Computed values

Q: What does r2SCAN+rVV10 give for hexagonal B2NAs (P-6m2)?
A: The hole eff. mass (directional harmonic avg.) is 0.114 m_0.